First-principles data

compound, space group, system, functional, remark, result
F/Mo3Si(110) adlayer system with atomic F on the Si termination, -, 1.35 nm² surface supercell, RPBE//rev-vdW-DF2, not checked against measurements, "integral formation energy per adsorbate at 0.7 nm⁻², referred to gaseous F2 -3.71 eV; integral formation energy per adsorbate at 3.0 nm⁻², referred to gaseous F2 -3.69 eV; integral formation energy per adsorbate at 5.9 nm⁻², referred to gaseous F2 -3.64 eV"
monoclinic HfO2, -, "fluorine–fluorine defect pair (F(i)–F(O)), charge +1, spin 1/2, on the O site with 3 Hf at a mean 2.08 Å, about C1 symmetry, nucleus: Hf with 7 O at 2.05 to 2.24 Å, 3.06 Å from the atom with the most spin", r²SCAN on HSE06 geometries, "a lower, rearranged state exists; the isotropic part lacks core polarization", isotropic component of the ¹⁷⁷Hf hyperfine tensor -5.96 MHz; axial hyperfine constant b of hafnium-177 with A∥ = a + 2b -0.18 MHz
hexagonal La3TiBi5, P63/mcm, DFT-r2SCAN optimised crystal structure, DFT-r2SCAN, "without dispersion, so weakly bound layers or chains may lie too far apart", "product of bulk resistivity and electron mean free path for current along a, with constant mean free path 63.4 ×10⁻¹⁶ Ω m²; ρ₀λ product along c (constant mean free path approximation) 19.6 ×10⁻¹⁶ Ω m²; resistivity scaling figure of merit ρλ (constant-λ approximation, from orientation-averaged σ) 36.3 ×10⁻¹⁶ Ω m²"
dissociative electron capture by gaseous VI3 to give VI2⁻ and atomic iodine, -, -, CCSD(T)//ωB97X-D3(BJ), not checked against measurements; some of this molecule's thresholds have a large triples correction, thermochemical threshold at 0 K 0.16 eV
O dangling bond (backed by one Si) near the interface of SiO2 on Si(001), -, "3.8 Å into the amorphous SiO2 from interface 1, total charge 0, reaction: O-H + H′2 → O-H′ + HH′", r²SCAN+rVV10, one path at one site in one model; the reactants have a lower arrangement; the same calculation in HSE06 missed its lab check, Ea (forward) 2.72 eV; energy of reaction (final minus initial state) -0.06 eV
"hydroxylated α-cristobalite SiO2(101) (single silanols, 4.9 OH/nm²)", -, "band of the Si-O stretch of OH bonded to Si (mixed with the motion of the slab's own bonds; one mode per cell) at the reacting site after the step O-H* + SiMe3Cl → O-SiMe2Cl* + CH4, 1.6 nm² supercell", rev-vdW-DF2, such values missed their lab check in r2SCAN+rVV10; the product may have lower forms, harmonic frequency 944 cm-1
monoclinic CuAl, C2/m, "fluorine in an interstitial position (F(i)), β = 125°", PBEsol + defect scattering theory, not checked against measurements, "Δρ0,avg/c in the dilute limit 11.5 μΩ cm per at.%"
aqueous Si-N bond scission in Si(NHSiH3)2(OH)-NHSiH3 (a cluster representing silicon nitride) by HF in the presence of H3O⁺, -, "explicit solvation by 3 extra waters, 1 molar etchant in preassociated form, associative channel", PBE0-D3(BJ)/SMD//B3LYP-D4, this method missed its lab check; ωB97M-V's Si-N barriers are far below those from measured etch rates, ΔG‡ at 25 °C (maximum rise in G from the reactants or any prior minimum) 35.9 kJ mol⁻¹; log10(k_Eyring/s⁻¹) per bond at 25 °C with 1 mol/L pre-associated etchant 6.5
CH3 on acac-precovered Rh(111) (1.3 acac/nm²), -, "1.57 nm² cell, acac: acetylacetonate", rev-vdW-DF2, this method missed its lab check on clean surfaces; the clean surface's cell may differ in width, "change in adsorbate binding energy from the clean surface (positive = weakened, negative = strengthened) 0.06 eV"
sinoite (Si2ON2), -, ruthenium in an interstitial position (Ru(i)), r²SCAN with HSE06 band edges, a lower state may be missing; less sure for a partly filled d or f shell; a charge may not be stable; an unsure finite-size correction; the carriers may be the host's own; the host's gap may be too narrow, (3−/2−) thermodynamic transition level above the valence band edge 6.57 eV; (3−/2−) thermodynamic transition level below the conduction band edge 0.04 eV
"Si0.5Ge0.5(100) with Si–OH and Ge–H on every dimer, alternating sides along the dimer row", -, "C atom (in C5H8O2; bonded to 3 H and C; one of 2 alike) of reacted acetylacetone (enol) (inserted into a surface Ge-Si bond), adsorbed at an areal density of 0.82/nm²", r²SCAN+rVV10, one random arrangement of the alloy; other products may be lower, C–H bond length 1.09 Å; C-C bond distance 1.52 Å; height relative to the topmost heavy atom of the surface before adsorption 0.9 Å
gas-phase dissociative electron attachment e⁻ + TaCl4(OiPr) → TaCl4 + OiPr⁻, -, -, B2GP-PLYP-D3(BJ)//ωB97X-D3(BJ), not checked against measurements, thermochemical threshold at 0 K 2.67 eV